Computed values

- MgBiSb (space group P4/nmm, No. 129): r2SCAN+rVV10 net moment 0.00 μB per atom
- LiNpSb2 (space group P4/nmm, No. 129): r2SCAN+rVV10 net moment 0.00 μB per atom